Simulation summary

- C2Y3 [R-3m]: r²SCAN+rVV10 elastic constant (C11) 168 GPa, elastic constant (C12) 46.8 GPa, elastic constant (C13) 11.8 GPa, elastic constant (C33) 89.5 GPa, elastic constant (C44) 0.3 GPa, elastic constant (C14) -2.2 GPa
- Cu4S3Tl [P4/mmm]: r2SCAN meta-GGA elastic constant (C11) 94.9 GPa, elastic constant (C12) 26.0 GPa, elastic constant (C13) 46.9 GPa, elastic constant (C33) 72.0 GPa, elastic constant (C44) 15.7 GPa, elastic constant (C66) 16.2 GPa
- BaCaGaGeN [P2_1/m]: r2SCAN meta-GGA elastic constant (C11) 73.6 GPa, elastic constant (C12) 25.7 GPa, elastic constant (C13) 26.4 GPa, elastic constant (C22) 129 GPa, elastic constant (C23) 17.2 GPa, elastic constant (C33) 81.5 GPa
- Cu6GePd [P-6m2]: r2SCAN meta-GGA elastic constant (C11) 229 GPa, elastic constant (C12) 134 GPa, elastic constant (C13) 110 GPa, elastic constant (C33) 257 GPa, elastic constant (C44) 38.8 GPa
- Li5Ni3N3 [P-62m]: r2SCAN meta-GGA elastic constant (C11) 95.1 GPa, elastic constant (C12) 21.9 GPa, elastic constant (C13) 31.9 GPa, elastic constant (C33) 614 GPa, elastic constant (C44) 26.5 GPa
- BaSrSb [P4/nmm]: r²SCAN+rVV10 elastic constant (C11) 51.8 GPa, elastic constant (C12) 18.3 GPa, elastic constant (C13) 13.2 GPa, elastic constant (C33) 65.9 GPa, elastic constant (C44) 14.8 GPa, elastic constant (C66) 29.3 GPa
- AsSY2 [R-3m]: r2SCAN meta-GGA elastic constant (C11) 163 GPa, elastic constant (C12) 43.9 GPa, elastic constant (C13) 59.3 GPa, elastic constant (C33) 142 GPa, elastic constant (C44) 75.6 GPa, elastic constant (C14) 21.8 GPa
- C13H22O [P2_1]: r²SCAN+rVV10 elastic constant (C46) -0.4 GPa